Simulation summary

CoCu7In4 (P-3m1, no. 164) by DFT-r2SCAN -> calculated density 9.157 g/cm³, ⟨dNN⟩ 2.623 Å, lattice constant a 4.305 Å, cell length c 10.88 Å, mean bond length between the Co site and its 8 nearest neighbours 2.675 Å
ordered Sc0.5In0.25Al0.25N (P4/mmm, no. 123) by DFT-PBEsol -> calculated density 5.435 g/cm³, ⟨dNN⟩ 2.104 Å, lattice constant a 3.144 Å, cell length c 8.895 Å, mean bond length between the In site and its 6 nearest neighbours 2.289 Å
PdPtSi (P3m1, no. 156) by DFT-PBE -> calculated density 11.73 g/cm³, ⟨dNN⟩ 2.447 Å, lattice constant a 3.977 Å, cell length c 6.816 Å, average distance from the Pd site to its first coordination shell 2.836 Å
AsI2PbY (P-6m2, no. 187) by rVV10 -> calculated density 4.646 g/cm³, ⟨dNN⟩ 3.095 Å, lattice constant a 4.645 Å, cell length c 11.95 Å, mean bond length between the As site and its 3 nearest neighbours 2.682 Å
hexagonal close-packed Al by DFT-PBEsol -> calculated density 2.735 g/cm³, ⟨dNN⟩ 2.819 Å, lattice constant a 2.819 Å, cell length c 4.759 Å, mean bond length between the Al site and its 12 nearest neighbours 2.851 Å [expt.: Al (phase not stated): density 2.7 g/cm³ (4.2 K, 99.7% purity)]
NbSi6C5Ge2 (R3m) by rev-vdW-DF2 -> calculated density 4.098 g/cm³, ⟨dNN⟩ 2.054 Å, lattice constant a 3.120 Å, cell length c 67.29 Å, mean bond length between the Nb site and its 4 nearest neighbours 2.082 Å
SnSi2 (I4/mmm) by DFT-PBEsol -> calculated density 5.132 g/cm³, ⟨dNN⟩ 2.666 Å, lattice constant a 3.334 Å, cell length c 10.18 Å, d_min(Sn–any atom) 2.977 Å
ScBAs2 (Amm2) by DFT-PBEsol -> calculated density 4.923 g/cm³, ⟨dNN⟩ 2.147 Å, lattice constant a 17.76 Å, length of lattice vector b 5.588 Å, cell length c 5.591 Å, average distance from the As site to its first coordination shell 2.012 Å
ordered In0.4Al0.6As0.6Sb0.4 (R3m, no. 160) by DFT-PBEsol -> calculated density 4.719 g/cm³, ⟨dNN⟩ 2.549 Å, lattice constant a 4.261 Å, cell length c 52.30 Å, mean bond length between the In site and its 4 nearest neighbours 2.705 Å
Mn2AgAl (P4/mmm), spins alternating (110) planes by DFT (LDA) -> calculated density 7.628 g/cm³, ⟨dNN⟩ 2.608 Å
Ga4IrLa2Pd3 (P4mm, no. 99) by DFT-PBE -> calculated density 8.932 g/cm³, ⟨dNN⟩ 2.688 Å, lattice constant a 4.387 Å, cell length c 10.32 Å, average distance from the Ga site to its first coordination shell 2.558 Å
B3 CZr by DFT-PBE -> calculated density 5.227 g/cm³, ⟨dNN⟩ 2.200 Å, lattice constant a 5.081 Å, mean bond length between the Zr site and its 4 nearest neighbours 2.200 Å [expt.: CZr (cubic, Fm-3m): density 6.56 g/cm³ (theoretical)]
ordered Mg0.5Zn0.5O (P4/mmm, no. 123) by DFT-PBE -> calculated density 5.101 g/cm³, ⟨dNN⟩ 2.144 Å
AsClHgTl (P3m1, no. 156), at a pressure of 2 GPa by rev-vdW-DF2 -> calculated density 7.294 g/cm³, ⟨dNN⟩ 2.764 Å, mean bond length between the Hg site and its 3 nearest neighbours 2.764 Å
Au2BiCl (R3m, no. 160) by DFT-PBEsol -> calculated density 10.11 g/cm³, ⟨dNN⟩ 2.519 Å, lattice constant a 3.804 Å, cell length c 25.11 Å, mean bond length between the Bi site and its 4 nearest neighbours 2.737 Å
Co2FePd (C2/m, no. 12) by DFT-PBEsol -> calculated density 9.679 g/cm³, ⟨dNN⟩ 2.495 Å, lattice constant a 4.989 Å, length of lattice vector b 8.413 Å, cell length c 2.512 Å, conventional unit cell angle β 114.3 deg